DFT results

With DFT (r2SCAN), we obtain for Hf2TiC3 in Pnma an enthalpy of formation of -1.0 eV/atom.
Calculations on Y2Rh2Zn in C2/c with DFT (r2SCAN) yield an imaginary part of the interband dielectric function at 0.5 eV of 60, an imaginary part of the interband dielectric function at 0.75 eV of 41, an imaginary part of the interband dielectric function at 1 eV of 35, an imaginary part of the interband dielectric function at 1.25 eV of 26, an imaginary part of the interband dielectric function at 1.5 eV of 22 and an imaginary part of the interband dielectric function at 2 eV of 19.